Simulation summary

Lu2OsAl3 (P63/mmc), (11-22) surface / r2SCAN / surface energy per unit area 1.56 J/m^2
Y4N2Te3 (Pnnm), temperature: 300 / r2SCAN / largest eigenvalue of κ_lat (r2SCAN, phonon BTE, T = 300 K) 3.78 W/m·K / isotopically pure average lattice thermal conductivity at room temperature (r2SCAN, BTE) 2.62 W/m·K / τ_4ph⁻¹/τ_tot⁻¹ for heat-carrying modes (r2SCAN-BTE, T = 300 K) 4.0 % / phonon mean-free-path at a normalised accumulated thermal conductivity of 0.5 at room temperature (Peierls–Boltzmann equation, r²SCAN) 22.8 nm / r2SCAN-BTE κl ∥ a at room temperature 1.99 W/m·K / component of the lattice thermal conductivity tensor along b at room temperature (DFT-r2SCAN, BTE) 2.00 W/m·K
Y7InN7 (P4/nmm, no. 129) / r2SCAN / volume 15.8 Å³/atom
GeMoO4(010) (P21212, no. 18) / r2SCAN+U / surface energy per unit area 1.36 J/m^2
Ti3Ir2SnO(331) (Fd-3m, no. 227) / r2SCAN / surface energy per unit area 1.84 J/m^2
Ta2Ga5Al (I-4m2), (114) surface / r2SCAN / adsorption energy of intact CH4 (r²SCAN) -0.10 eV
MgB2C2 (P-3m1) / r2SCAN / E_hull (compound itself excluded from the hull) 209 meV/atom
RbCuPdSe5 (P21/m, no. 11), H in an interstitial position (H_i) / the study of a defect (r2SCAN, against HSE06's band edges) / H⁺ interstitial formation energy at the valence band edge 0.46 eV / energy of formation of the defect with the Fermi energy at the gap centre, in the growth limit that favours it 1.35 eV
Cs2HfW3O12 (P4332, no. 212) / r2SCAN / formation energy from the elements -2.65 eV per atom
CsSc3O5 (Amm2, no. 38) / r2SCAN / D_calc 4.13 g/cm3 / crystal binding energy relative to isolated atoms 6.37 eV per atom
ordered CsGa0.5Al0.5Te2 (C2, no. 5) / HSE06 / calculated min. direct gap 2.67 eV / calculated band gap including spin-orbit coupling 2.34 eV
Li6AlTa24Se49 (Cm, no. 8) / r2SCAN+D4 (remark: the magnetic order is undecided) / net magnetization 0.01 μB per atom
AlB3C3 (P6322, no. 182) / HSE06 / calculated band gap Eg 1.08 eV
Sn2SeS (Pmc21) / G0W0 with spin-orbit coupling / calculated band gap Eg 1.09 eV
chalcopyrite Ga0.5Al0.5As / HSE06+D3 / calculated min. direct gap 2.02 eV / calculated band gap including spin-orbit coupling 1.91 eV / D_calc 4.63 g/cm3 / E_hull (compound itself excluded from the hull) 5 meV/atom
Ac3Si6N11 (Pmmn, no. 59) / r2SCAN / D_calc 6.36 g/cm3 / E_hull (compound itself excluded from the hull) 8 meV/atom / crystal binding energy relative to isolated atoms 6.04 eV per atom
Heusler Ru2TaAl (Fm-3m) / r2SCANh / calculated min. direct gap 0.94 eV / D_calc 11.82 g/cm3 / E_hull (compound itself excluded from the hull) -239 meV/atom
ScGaHfSe4 (P21/m, no. 11) / r2SCAN+rVV10 / formation energy from the elements -1.37 eV per atom
Na3CaY3O7 (R3) / HSE06 / calculated min. direct gap 5.94 eV / D_calc 4.30 g/cm3 / E_hull (compound itself excluded from the hull) 15 meV/atom
SrAl4O7 (C2/c) / HSE06 / calculated band gap Eg 5.54 eV [observed: SrAl4O7 (C2/c): optical gap 5.11 eV (powder, doped with 15% Dy3+, combustion synthesis, UV absorption)]
Ca7Mn8SbTe8O48 (P1, no. 1) / r2SCAN+U / modulus of rigidity 60 GPa / E 153 GPa
NiGe2 (Fm-3m), (111) surface, no spin / r2SCAN / workfunction 4.55 eV
Ti2V5W2HgCd4 (P4/mmm), no spin / r2SCAN / D_calc 9.51 g/cm3 / crystal binding energy relative to isolated atoms 3.82 eV per atom / DOS at EF 0.766 per eV per atom
B3As2P (Imm2), interstitial H / r2SCAN, against HSE06's band edges / donor transition level below the conduction band minimum 0.87 eV / deepest defect level measured from the nearest band edge 0.87 eV / energy of the defect's acceptor level (E_VBM = 0) 0.92 eV / H⁺ interstitial formation energy at the valence band edge 2.38 eV